Calculated properties

compound	system	theory	remark	result
SiC(111)B [F-43m]/orthorhombic InGaN₂(100) [wurtzite (11-20)]	-	r2SCAN+rVV10	-	interfacial work of separation 3.04 J/m²; minimum distance across the interface d_min 1.52 angstrom; dipole potential step across the interface 0.92 eV
amorphous Hf0.5Ti0.5O1.71N0.19 on 4H-SiC	-	r2SCAN with hybrid band edges	a learned potential made the glass	valence-band offset ΔEv (barrier for holes) 1.441 eV
cubic RbBr(110)/cubic GaAs(110)	-	r2SCAN+rVV10	-	interfacial work of separation 0.28 J/m²; minimum distance across the interface d_min 2.56 angstrom; dipole potential step across the interface -2.14 eV
F-43m BeTe(110) on F-43m ZnS(110)	-	r2SCAN+rVV10 with dielectric-dependent hybrid r2SCAN band edges	-	Ev(BeTe) - Ev(ZnS) 1.87 eV
orthorhombic Sr₂Si(010)/trigonal BaMg₂Bi₂(0001)	-	r2SCAN+rVV10	-	interfacial work of separation 1.13 J/m²; minimum distance across the interface d_min 2.57 angstrom; dipole potential step across the interface -0.46 eV
ScGa₂ on top of InGaAs₂(001)	-	r2SCAN meta-GGA	-	specific interface energy γi 0.29 J/m²
TiN on top of O-terminated diamond(001)	-	r2SCAN meta-GGA	-	specific interface energy γi -4.27 J/m²
ZrNi₂Si₂ on top of 3C-SiC(001)	-	r2SCAN meta-GGA	-	specific interface energy γi 2.37 J/m²
amorphous SiO₂/largely crystalline HfO₂ with a layer of Al-Ti oxide containing 75% Al and 25% Ti	-	r2SCAN meta-GGA	a learned potential made the glass	threshold voltage shift 0.167 V; increase in stack thickness 2.098 angstrom; (E − E_crystalline oxide) per cation 0.366 eV
Cu(111) on VSi-ended V3Si(001) (A15 structure)	-	r2SCAN+rVV10	-	interfacial work of separation 3.65 J/m²; interfacial work of adhesion (bounded above by 2γ of the metal) 3.65 J/m²; contact angle 14 degrees; interfacial distance 2.05 angstrom
C2/m Nb6C5(021) on Pnnm FeP2(010)	-	r2SCAN+rVV10 with HSE06 band edges	this method failed a lab check: a barrier's change between two metals on one substrate	Schottky barrier Φn 0.32 eV; Schottky barrier Φp 1.29 eV
GaN with an a-Al₀.₈Zr₀.₂O₁.₃₇N₀.₁₅ overlayer	-	r2SCAN with hybrid band edges	a learned potential made the glass; this method failed a lab check: barrier for electrons	conduction-band offset ΔEc (barrier for electrons) 2.125 eV
Pt substituting for Ti at the TiSi(001)/Si(111) interface	1.95×10¹⁴ per cm²	r2SCAN meta-GGA	another sort of site lies lower; the contact is strongly strained; an idealized interface; this method failed its lab check	total energy with the impurity replacing Si in the interior of Si minus that with it at the main interface site 0.43 eV; energy at the substitutional site in the second Si atomic layer relative to the main interface site -0.49 eV; energy with respect to the main interfacial site when replacing Si in the first atomic layer of silicon -0.50 eV; energy difference ΔE (Ti site in the 2nd TiSi atomic plane minus main interfacial site) 0.25 eV; total energy with the impurity replacing Ti in the first atomic layer of TiSi minus that with it at the main interface site 0.00 eV; E_rel (replacing Ti, TiSi atomic layer 3, ref. main interface site) 0.20 eV
LaScO₃/Ba₀.₅Sr₀.₅TiO₃ on LaGa₀.₅Sc₀.₅O₃(001)	-	a dielectric-dependent hybrid+SOC	this method failed a lab check: barrier for electrons	Ec(Ba₀.₅Sr₀.₅TiO₃) - Ec(LaScO₃) -2.641 eV
AuZn on top of 4H-SiC(000-1)	-	r2SCAN with HSE06 band edges	this method failed its lab check	Schottky barrier Φn 2.70 eV; Schottky barrier Φp 0.44 eV
tetragonal ZnSnAs₂(110)/tetragonal AlInAs₂(100) [zincblende (110)] heterojunction	-	r2SCAN+rVV10	not checked against measurements	Ev(ZnSnAs₂) - Ev(AlInAs₂) 0.31 eV; Ec(ZnSnAs₂) - Ec(AlInAs₂) -0.54 eV
orthorhombic SrTa₂O₆(100)/cubic GaN(110)	-	r2SCAN+rVV10	-	interfacial work of separation 1.42 J/m²; minimum distance across the interface d_min 1.86 angstrom; dipole potential step across the interface -0.80 eV
1L-PtSe₂/PdTe₂	-	r2SCAN+rVV10	-	unrelaxed separation energy per unit area 0.294 J/m²; interlayer distance 3.239 angstrom; contact work function 4.801 eV; vacuum level change (sheet-covered minus bare surface) 0.075 eV
cubic Nb(100)/cubic Mg₃NF₃(100) Schottky contact	-	r2SCAN+rVV10 with HSE06 band edges	this method failed a lab check: a barrier's change between two metals on one substrate	Schottky barrier Φn 1.60 eV; Schottky barrier Φp 3.88 eV
P63/mmc Tb(0001) on P41212 MgAs4(100)	-	r2SCAN+rVV10	-	minimum distance across the interface d_min 2.70 angstrom; dipole potential step across the interface -0.78 eV
Ga substituting for Si at the Si(001)/SiO₂ interface (abrupt model)	1.69×10¹⁴ per cm²	r2SCAN meta-GGA	a nearly equal site gives another shift; an idealized interface; this method failed its lab check	energy of segregation from the silicon interior to the interface -0.08 eV
P63/mmc BN(0001) on Im-3m Mo(111)	-	r2SCAN+rVV10	this method missed its lab check	optical dielectric constant of the film along the surface normal 2.73
Sb(0001)/Ta₂O₅(111) (B-type pentoxide structure)	-	r2SCAN+rVV10	this method failed a lab check: a work of adhesion's change between two substrates	interfacial work of separation 0.32 J/m²; interfacial work of adhesion (bounded above by 2γ of the metal) 0.32 J/m²; contact angle 86 degrees
interface between La₃W and a-SiO₂	-	r2SCAN meta-GGA	a learned potential made the glass	effective gate work function φm,eff 3.098 eV; work function of the separated electrode 2.688 eV